Computed values

Compound & Symmetry & Functional & Result \\
\hline
orthorhombic Mg2CuZn & Cmcm, No. 63 & r²SCAN & 3d-projected electron count per Cu site in the occupied bands 9.8; centroid of the occupied Cu 3d PDOS (EF = 0) -3.14 eV; 3d-projected electron count per Zn site in the occupied bands 10; centroid of the occupied Zn 3d PDOS (EF = 0) -7.74 eV \\
hexagonal Ca3AlN3 & P63/m, No. 176 & r²SCAN & splitting of the top two valence bands 0.03 eV \\